Calculated properties

PBEsol on HSE06 geometries run on aluminium nitride, Si_Al–V_Al center, charge +1, spin 3/2, about C1 symmetry, nucleus: N with 3 Al at 1.87 to 1.89 Å, 3.52 Å from the atom with the most spin, mean of 2 alike (remark: the ground state is unsure) finished: a_iso(¹⁴N) = 6.62 MHz, dipolar hyperfine coupling T of ¹⁴N (A∥ = A_iso + 2T) = 10.4 MHz, ¹⁴N nuclear quadrupole coupling constant = 4.54 MHz, local spin population from Voronoi analysis = 0.700 electrons
HSE06 run on cubic boron nitride, C_N–H_i center, charge -1, spin 1/2, about Cs symmetry, nucleus: N with 4 B at 1.54 to 1.58 Å, 3.65 Å from the atom with the most spin (remark: this charge is never the stable one) finished: a_iso(¹⁴N) = 18.1 MHz, dipolar hyperfine coupling T of ¹⁴N (A∥ = A_iso + 2T) = 0.63 MHz, ¹⁴N nuclear quadrupole coupling constant = -0.44 MHz, η = 0.05, local spin population from Voronoi analysis = 0.016 electrons, s-orbital spin population in the atom's PAW sphere = 0.005 electrons